We ran DFT-HSE06 on Ag5Cu in P-3m1 (remark: doubtful: it includes the strain energy of another functional's geometry) and found that its ΔH_f is 0.05 eV atom⁻¹.
When the (110) surface of Ta2Nb2Ru in I4/mmm (9.0 Å film) is calculated with vdW-DF3-opt1, the D(E) averaged from about 0.2 eV below to about 0.2 eV above E_F is 1.016 states/eV per atom.